Simulation summary

Task: estimate the DFT-r2SCAN result for Co3Ga2Ge2 (R-3m).
Answer: volumetric mass density 8.55 g/cm^3, cohesive energy per atom 4.02 eV/atom and electronic density of states at the Fermi level N(E_F) 0.231 per eV per atom

Task: estimate the DFT-HSE06 result for Gd7AlTaV7O32 (Fmm2).
Answer: volumetric mass density 5.65 g/cm^3 and E_hull (compound itself excluded from the hull) 59 meV per atom

Q: What does DFT-r2SCAN give for PdTi35N36 (P4/mmm)?
A: The volumetric mass density is 5.53 g/cm^3, the cohesive energy per atom is 6.59 eV/atom and the electronic density of states at the Fermi level N(E_F) is 0.387 per eV per atom.

Q: What does r²SCAN+rVV10 give for LiBaGa2AlN4 (I4/m)?
A: The volumetric mass density is 5.43 g/cm^3, the E_hull (compound itself excluded from the hull) is 27 meV per atom and the cohesive energy per atom is 4.57 eV/atom.